CaAlGe (P63/mmc, no. 194) | DFT-r2SCAN | width of hyperbolic range: 0.00 eV | mean interband ε2 from 800 to 2500 nm: 8.6
ScRuRhAl (Pmmm, no. 47) | DFT-r2SCAN | electrons per atom (filled shells, Al 3p): 2.1 | band centre from the Fermi level (filled shells, Al 3p): -3.06 eV
PtSn4-type IrSn4 | DFT-r2SCAN | reflectance (450 nm): 60 % | reflectance (550 nm): 59 % | reflectance (633 nm): 56 % | reflectance (650 nm): 56 %
poitevinite (CuSO4·H2O) | r2SCAN+U+rVV10 | electrons per atom (filled shells, O 2p): 4.9 | band centre from the valence band top (filled shells, O 2p): -3.40 eV